DFT results

* scandium silver selenide ScAgSe2 (P-421m): PBEsol mean electron effective mass 0.71 electron masses
* cesium thallium indium iodide CsTlIn2I4 (P2/m), -1% uniaxial strain along [010]: r2SCAN lattice constant a 8.855 Å, lattice constant b 5.038 Å, lattice constant c 8.870 Å, density 4.767 g/cm³, mean distance to the nearest neighbour 3.537 Å, shortest distance from In to its first shell of neighbours 3.466 Å